When an O atom (bonded to 1 Ga and 3 Zn; 3.64 Å from the defect) at an O vacancy (charge +2; the missing O was bonded to 2 In and 1 Ga; nearest metals In at 2.3 Å, In at 2.4 Å, Ga at 2.6 Å, Zn at 3.4 Å and Ga at 3.5 Å) in non-crystalline In–Ga–Zn oxide with [In]:[Ga]:[Zn] = 3:1:2 is calculated with DFT-r2SCAN (remark: not checked against measurements; a learned potential made the glass; without the cell's charged background, about 0.2 eV higher per unit of positive charge; with the core hole its sign may differ), the initial-state O 1s binding-energy shift (relative to its element's mean in the defect-free film) is 0.51 eV and the initial-state O 1s binding-energy shift (relative to the same atom without the defect) is -0.03 eV.